DFT results

When a surface Cu atom (bonded to 12 Cu; 3.4 Å below the surface's top heavy atom; one of 16 alike) of Cu(100), with half a layer of Cl in fourfold hollows (c(2×2)) is calculated with RPBE ΔSCF on r2SCAN+rVV10 geometries, the Fermi-referenced Cu 2p3/2 XPS binding energy calibrated to a single measured peak is 932.74 eV and the Cu 2p3/2 binding energy shift relative to the substrate peak is -0.07 eV.